Calculated properties

HfVIr in Imma
functional: r2SCAN
volume: 16 A^3/atom

Ba2 H2 O34 Pd1 S10 in P-1, #2
functional: r2SCAN
volume: 14 A^3/atom

F10 Na1 Sr4 in C2/m, #12
functional: r2SCAN
volume: 16 A^3/atom

Ca2 La1 Mg1 in P4mm, #99
functional: r2SCAN
volume: 37 A^3/atom

Au1 Ca1 La1 in I4mm, #107
functional: r2SCAN
volume: 31 A^3/atom

Ir1 Rh2 Sr2 in Immm, #71
functional: r2SCAN
volume: 22 A^3/atom

Y3Mg3ZnAl2 in P-62m
functional: r2SCAN
volume: 23 A^3/atom

Mg3 Zr5 in Cmmm, #65
functional: r2SCAN
volume: 22 A^3/atom

Rb2 S2 Se1 Sn2 in C2/m, #12
functional: r²SCAN+rVV10
volume: 31 A^3/atom

Al1 Ga1 La1 Pt2 in I-4m2, #119
functional: r2SCAN
volume: 20 A^3/atom

Ce1 H2 Pt1 Sn1 in P6_3/mmc, #194
functional: r2SCAN
volume: 16 A^3/atom

Ag3 Br2 Ce1 Cl6 in C2/m, #12
functional: r²SCAN+rVV10
volume: 26 A^3/atom

Ba5 Bi5 In4 in P4nc, #104
functional: r²SCAN+rVV10
volume: 36 A^3/atom

Ga4 Rh5 Zn1 in P4/mmm, #123
functional: r2SCAN
volume: 13 A^3/atom

Nb1 O32 Ti15 in P-4m2, #115
functional: r²SCAN+U
volume: 12 A^3/atom

Cl6 In1 Pa1 Rb1 in P-31c, #163
functional: r²SCAN+rVV10
volume: 34 A^3/atom